Ti2Hf4SiGe3 (Amm2)
functional: r2SCAN
density of states within about 0.4 eV of the Fermi level: 0.708 states/eV per atom
shear modulus (Hill average): 99.96 GPa
Young's modulus (Hill average): 244.6 GPa
energy of mixing from Hf2TiSi2 and Hf2TiGe2 in the P4/mbm structure: 0.695 meV/atom
Poisson's ratio (Hill average): 0.223
longitudinal speed of sound in a polycrystal: 5.323 km/s

Al3Ag2La (P6/mmm), Zr substituting for La (Zr_La), substitution level 1/9
functional: r2SCAN-L
density of states within about 0.4 eV of the Fermi level: 0.314 states/eV per atom

ScFeIrRh (F-43m)
functional: PET-OMat-S (machine-learned potential)
lowest optical phonon at the zone centre (negative if imaginary): 141.2 cm⁻¹

InNi2Co2Sb (P-6m2), neutral In on the Co site (In_Co), periodic cell with 36 atoms
functional: PBEsol
remark: not the ground state; doubtful
net spin moment of the cell: 10.09 μB

InCaAs (P4/nmm), (100) surface, 12.5 Å thick layer
functional: HSE06
remark: doubtful: it includes the strain energy of another functional's geometry
surface energy: 0.8 J/m2

FeRuSr2O6 (C2/m), neutral vacant Ru site (Va_Ru), periodic cell with 40 atoms
functional: PBEsol
remark: doubtful: the moment doesn't fit the electron count, so bands are partly filled on this k-mesh
density of states within about 0.4 eV of the Fermi level: 0.416 states/eV per atom
spin polarisation near the Fermi level: 30.81 %
net spin moment of the cell: 18.27 μB
largest spin moment on one atom: 2.525 μB

ZrS, (100) film, about 9 Å thick, with Te for the outermost S
functional: HISS
work function: 3.8 eV

AgCaSb (Pnma), (010) surface, 9.1 Å thick layer
functional: HSE06
ionization energy: 3.9 eV

Ga2ZnRh4Mg (P4/mmm), neutral Rh on the Zn site (Rh_Zn), 32-atom supercell, elemental reference states
functional: PBEsol
formation energy: 1.8 eV

Zr12HfMg3 (P4/mmm), neutral Hf self-interstitial (Hf_i), periodic cell with 32 atoms
functional: optB86b-vdW
density of states within about 0.4 eV of the Fermi level: 1.174 states/eV per atom

SnAg2Te3 (Fdd2), (010) surface, 13.5 Å thick layer
functional: PBEsol
ionization energy: 5.0 eV

In8Cd (I4/mmm)
functional: PBEsol
volume: 25 Å³/atom

Ta5Ti5Si6 (Amm2)
functional: HSE06
density of states within about 0.4 eV of the Fermi level: 0.511 states/eV per atom

AlCuMg14 (P-6m2), neutral Al self-interstitial (Al_i), 48-atom supercell, elemental reference states
functional: HSE06
remark: doubtful: it includes the strain energy of another functional's geometry
formation energy: 0.6 eV

barium metastannate (BaSnO3) (C2/c), (001) surface, 11.0 Å thick layer
functional: HSE06
theoretical band gap: 3.4 eV
experimental value: bulk BaSnO3 (perovskite, Pm-3m): band gap 3.1 eV

Al10CuIrW4 (P4/mmm), neutral Cu on the W site (Cu_W) (site 2 of 3), periodic cell with 32 atoms
functional: PBEsol
density of states within about 0.4 eV of the Fermi level: 0.367 states/eV per atom

VPd2NiGe2 (P-4m2), neutral Pd-on-V antisite, 24-atom cell
functional: PBEsol+DMFT
largest lasting moment of a d shell in the paramagnet: 1.657 μB
largest instantaneous moment of a d shell: 2.423 μB

La2PtN2 (I4/mmm), P substituting for N, 1 in 10
functional: HSE06
substitution energy: 0.8 eV

CuBaSbSe3 (P21/m)
functional: r2SCAN
remark: doubtful
hole mass (harmonic mean over directions): 1.407 m_e

Au8Co (I4/mmm), (100) surface, 17.4 Å thick layer
functional: r2SCAN
remark: not the ground state; doubtful: the cells may be in different spin or electronic states, so their differences needn't come from the stated change
density of states within about 0.2 eV of the Fermi level: 0.361 states/eV per atom
spin polarisation near the Fermi level: -27.53 %
largest spin moment on one atom: 2.350 μB

AlCu5Pt6 (Cmmm), (010) surface, 5.9 Å thick layer
functional: r2SCAN
work function: 5.1 eV

Ca4IrO6 (R-3c), Nb substituting for Ir, 1 in 4
functional: r2SCAN+rVV10
substitution energy: -6.7 eV

Ti3MoGa2 (Cmmm), (100) surface, 8.5 Å film
functional: SG4
density of states within about 0.2 eV of the Fermi level: 1.059 states/eV per atom

scheelite-type calcium molybdenum oxide, Sr substituting for Ca (Sr_Ca), substitution level 1/4
functional: r2SCAN
lattice constant a: 5.276 Å
lattice constant c: 11.53 Å
mean distance from the doped site to its 8 nearest neighbours: 2.541 Å
change in volume per atom: 3.214 %

In6Se3S2 (C2/m), neutral vacant S site (Va_S), 33-atom supercell, elemental reference states
functional: r2SCAN
formation energy: 1.8 eV

Zn6Nb2Ti (P6/mmm)
functional: r2SCAN
volume: 15 Å³/atom

VTaNa2Se4 (P-6m2), I substituting for Se (I_Se) (3-fold site), substitution level 1/16
functional: mTASK
remark: doubtful
net spin moment of the cell: 9.062 μB

GaTi4C2Se (P-6m2), Zr substituting for Ti (Zr_Ti) (site 2 of 2), substitution level 1/16
functional: PBEsol
substitution energy: 0.0 eV

cadmium silicon diarsenide (CdSiAs2) (P-4m2), B substituting for Si (B_Si), substitution level 1/8
functional: PBEsol
substitution energy: 1.1 eV

ScVO4 (P2/c)
functional: r2SCAN
lattice constant a: 4.750 Å
lattice constant b: 5.249 Å
lattice constant c: 4.947 Å
density: 4.338 g/cm³
mean distance to the nearest neighbour: 1.822 Å
β of the conventional cell: 96.97 °
experimental value: ScVO4 (I41/amd): density 3600 kg/m³

BiSn2Ba3O9 (P-3m1), neutral vacant Sn site (Va_Sn), periodic cell with 30 atoms
functional: r2SCAN
mean outward shift of the defect site's first shell of neighbours: 0.180 Å
largest shift of a host atom: 0.275 Å

Si3C (P-3m1)
functional: LAK
density of states within about 0.4 eV of the Fermi level: 0.103 states/eV per atom